Si-Si scission by F⁻(aq) (Si model cluster: Si(OH)₃-SiH₃), 6 additional explicit water molecules, 1 M etchant, associative mechanism
functional: ωB97M-V/C-PCM//B3LYP-D4
remark: this method missed its lab check
G(reactant complex) − G(separated reactants) at 25 °C: -3.8 kJ/mol
Gibbs free energy of the first transition state (Si-F bond formation) relative to the separated reactants at 25 °C: 29.9 kJ/mol
Gibbs free energy of the first intermediate (adduct) relative to the separated reactants at 25 °C: 15.7 kJ/mol
free energy of the second transition state (Si–Si bond breaking) with respect to the isolated reactants at 25 °C: 35.8 kJ/mol
Gibbs energy of the 2nd intermediate with respect to the infinitely separated reactants at 25 °C (bond ruptured, new group attached to the centre): 5.4 kJ/mol
Gibbs free energy change at 25 °C from the isolated reactants to the third transition state (transfer of hydrogen): 6.7 kJ/mol

Si–C bond cleavage in Si(OH)₃-CH₂SiH₃ (SiC or SiCO cluster model) via acid hydrolysis with H₃O⁺ in water, microsolvated by 6 additional H2O, c(etchant) = 1 mol/L, direct path without an adduct
functional: PBE0-D3(BJ)/SMD//B3LYP-D4
remark: this method missed its lab check; probably too high, as the hydronium must stay beside the bond
G(reactant complex) − G(separated reactants) at 25 °C: 14.7 kJ/mol
Gibbs free energy change from the isolated reactants to the first transition state, which involves hydrogen transfer, at 25 °C: 148.1 kJ/mol
Gibbs free energy of the intermediate (bond intact) relative to the separated reactants at 25 °C: 139.3 kJ/mol
Gibbs energy of the second transition state relative to the separated reactants (Si-O forms and Si-C breaks, 25 °C): 147.0 kJ/mol
relative Gibbs energy of the post-reaction complex (25 °C, separated reactants as zero): -45.3 kJ/mol

the aqueous cleavage of the Si-O bond of Si(OSiH3)F2-OSiH3 (a cluster model of SiO2) by water (helped by F⁻), 3 further explicit waters, etchant at 1 mol/L, associative path
functional: ωB97M-V/C-PCM//B3LYP-D4
remark: this method missed its lab check
G(reactant complex) − G(separated reactants) at 25 °C: 23.7 kJ/mol
Gibbs free energy of the first transition state (Si-O bond formation) relative to the separated reactants at 25 °C: 41.5 kJ/mol
Gibbs free energy of the first intermediate (adduct) relative to the separated reactants at 25 °C: 6.2 kJ/mol
relative free energy of the second transition structure (H transfer) at 25 °C, with the sum of the isolated reactants set to zero: 21.0 kJ/mol
Gibbs free energy change from the separated reactants to the second intermediate, an adduct, at 25 °C: 8.1 kJ/mol
ΔG(TS3, Si–O cleavage + H transfer) vs. separated reactants at 25 °C: 38.8 kJ/mol

wet-etch reaction in which liquid water breaks the Ge-Ge bond of germanium modeled as a GeH₂(GeH₃)-GeH₃ cluster, adduct-free direct route in pure H₂O, 3 explicit waters in addition to the reactants
functional: LC-ωPBE-D3(BJ)/SMD//B3LYP-D4
remark: this method missed its lab check
G(reactant complex) − G(separated reactants) at 25 °C: 18.5 kJ/mol
Gibbs free energy of the intermediate (bond cleaved, new group on the central atom) relative to the separated reactants at 25 °C: 164.8 kJ/mol
relative Gibbs energy of the post-reaction complex (25 °C, separated reactants as zero): 36.9 kJ/mol

aqueous Si(OSiH₃)₂(OH)-OH + HF reaction (Si–O cleavage, SiO₂ cluster model), 3 additional explicit water molecules, 1 M etchant, associative mechanism
functional: ωB97M-V/C-PCM//B3LYP-D4
remark: this method missed its lab check
G(reactant complex) − G(separated reactants) at 25 °C: 24.8 kJ/mol
Gibbs energy of activation for TS1 measured from the separated reactants (Si-F formation and H transfer, 25 °C): 64.3 kJ/mol
Gibbs free energy of the first intermediate (adduct) relative to the separated reactants at 25 °C: 49.5 kJ/mol
Gibbs free energy of TS2 (2 H transfers) relative to the separated reactants at 25 °C: 66.8 kJ/mol
Gibbs free energy change from the separated reactants to the second intermediate, an adduct, at 25 °C: 24.0 kJ/mol
ΔG‡ for Si-O bond cleavage via TS3 measured from the separated reactants at 25 °C: 34.9 kJ/mol

aqueous Si-Si bond oxidation by H₂O₂ with added HF in the Si(SiH₃)F₂-SiH₃ cluster used to model silicon, 3 more explicit waters, c(etchant) = 1 mol/L, etchant preassembled, oxidation in multiple steps
functional: ωB97M-V/SMD//B3LYP-D4
remark: this method missed its lab check
G(reactant complex) − G(separated reactants) at 25 °C: 26.0 kJ/mol
ΔG(separated reactants → intermediate adduct) at 25 °C: 39.2 kJ/mol
G(TS2) − G(separated reactants) for Si–O bond making, Si–Si and O–O bond breaking and H transfer at 25 °C: 69.0 kJ/mol
relative Gibbs energy of the post-reaction complex (25 °C, separated reactants as zero): -540.8 kJ/mol

the aqueous cleavage of the Ge-O bond of GeF3-OSiH3 (a cluster model of SiGe's oxide) by HCl, 3 further explicit waters, etchant at 1 mol/L, its parts already together, associative path
functional: ωB97M-V/C-PCM//B3LYP-D4
remark: this method missed its lab check
G(reactant complex) − G(separated reactants) at 25 °C: 45.6 kJ/mol
Gibbs free energy of the first intermediate (adduct) relative to the separated reactants at 25 °C: -17.3 kJ/mol
ΔG(separated reactants → TS2) for Ge–O bond formation with transfer of H at 25 °C: -11.5 kJ/mol
Gibbs free energy change from the separated reactants to the second intermediate, an adduct, at 25 °C: -26.5 kJ/mol
ΔG(INT3, adduct) vs. separated reactants at 25 °C: -42.6 kJ/mol
Gibbs free energy of the fourth intermediate (adduct) relative to the separated reactants at 25 °C: -7.6 kJ/mol

GeH₂(GeH₃)–H + HF reaction in water (Ge–H cleavage, germanium cluster model), microsolvated by 3 additional H2O, c(etchant) = 1 mol/L, direct path without an adduct
functional: PBE0-D3(BJ)/SMD//B3LYP-D4
remark: this method missed its lab check
G(reactant complex) − G(separated reactants) at 25 °C: 28.1 kJ/mol
Gibbs free energy of activation for Ge–F bond formation, Ge–H bond cleavage and 4 H transfers at 25 °C relative to the separated reactants: 140.4 kJ/mol
relative Gibbs energy of the post-reaction complex (25 °C, separated reactants as zero): 26.4 kJ/mol

OH⁻ attack on a Ge(OH)₃-OGe(OH)₃ cluster representing GeO₂ with Ge–O bond rupture in aqueous medium, 3 additional explicit water molecules, 1 M etchant, associative mechanism
functional: ωB97M-V/C-PCM//B3LYP-D4
remark: this method missed its lab check
G(reactant complex) − G(separated reactants) at 25 °C: -38.0 kJ/mol
Gibbs energy of activation for TS1 measured from the separated reactants (Ge-O formation and H transfer, 25 °C): -18.8 kJ/mol
ΔG(separated reactants → intermediate adduct) at 25 °C: -52.7 kJ/mol
G_rel(TS2) at 25 °C (Ge–O bond rupture, isolated reactants = 0): -11.9 kJ/mol
relative Gibbs energy of the post-reaction complex (25 °C, separated reactants as zero): -27.7 kJ/mol

Si(CH₃)₂(OH)–CH₃ + HF₂⁻(aq) (Si–C cleavage, low-k SiCOH cluster model), microsolvated by 3 additional H2O, c(etchant) = 1 mol/L, direct path without an adduct
functional: r²SCAN-D4/SMD//B3LYP-D4
remark: this method missed its lab check
G(reactant complex) − G(separated reactants) at 25 °C: 17.3 kJ/mol
Gibbs energy of the transition state relative to the separated reactants (Si-F forms, Si-C breaks and H transfer, 25 °C): 152.7 kJ/mol
relative Gibbs energy of the post-reaction complex (25 °C, separated reactants as zero): -90.1 kJ/mol

aqueous-phase F⁻-induced Si–O cleavage of the borosilicate glass model SiF₃–OB(OH)₂, 3 additional explicit water molecules, 1 M etchant, associative mechanism
functional: LC-ωPBE-D3(BJ)/SMD//B3LYP-D4
remark: this method missed its lab check
G(reactant complex) − G(separated reactants) at 25 °C: 18.4 kJ/mol
Gibbs free energy of the first intermediate (adduct) relative to the separated reactants at 25 °C: -31.6 kJ/mol
G_rel(TS2) at 25 °C (Si–O bond making, isolated reactants = 0): -11.4 kJ/mol
Gibbs free energy change from the separated reactants to the second intermediate, an adduct, at 25 °C: -30.4 kJ/mol
ΔG‡ of TS3 (step with 3 H transfers) with respect to the separated reactants at 25 °C: -0.3 kJ/mol
ΔG(INT3, adduct) vs. separated reactants at 25 °C: -17.5 kJ/mol

Si–Cl bond rupture in liquid water by H2O attack on SiH(SiH₃)₂–Cl (a model cluster for halogen-etched Si), microsolvated by 3 additional waters, in pure water, associative channel
functional: DLPNO-CCSD(T)/CBS//B3LYP-D4 plus ωB97M-V/SMD solvation
remark: this method missed its lab check
G(reactant complex) − G(separated reactants) at 25 °C: 26.2 kJ/mol
ΔG(separated reactants → intermediate adduct) at 25 °C: 25.9 kJ/mol
Gibbs free energy of TS2 (Si–Cl bond cleavage with H transfer) relative to the separated reactants at 25 °C: 36.4 kJ/mol
relative Gibbs energy of the post-reaction complex (25 °C, separated reactants as zero): 17.3 kJ/mol